Formula  Space group  Case  expt.  Functional  Remark  Result
B6As  R-3m  substitutional germanium impurity at the boron site (GeB) (next to 6 B), 1 in 24  undoped B6As (R-3m): band gap = 3.2 eV  PBE+D3(BJ)  -  calculated widest gap in the density of states around E_F 1.819 eV; calculated HOMO-LUMO energy gap ΔE_HL 0.000 eV
ordered Sc0.5In0.5N  C2/m  -  -  DFT-r2SCAN  -  CBM effective mass 0.48 mₑ
ScAg2  I4/mmm  -  -  DFT-PBE  -  formation energy -0.31 eV/atom
BiSeCl (001)  Pnma  15.0 Å film  -  DFT-PBEsol  -  surface energy 0.10 J/m^2
CaF2  -  (111) film, about 13 Å thick, with Cl for the outermost F  -  HSE06@PBE  -  EA 2.78 eV
Sc4Sb3AsSe8Te4  R3m  -  -  PET-OMAD-S+D3(BJ) (machine-learned potential)  -  K_0 53 GPa
Li2AgF6 (100)  P4_2/mnm  4.7 Å film  -  DFT-PBE  -  D(E) averaged from about 0.2 eV below to about 0.2 eV above E_F 0.625 states/eV per atom
Sc4AlInN6  Pm  -  -  DFT-HSE06  doubtful: it includes the strain energy of another functional's geometry  energy relative to the composition-weighted average of Sc2InN3 and Sc2AlN3 in their P21/m forms 27.46 meV per atom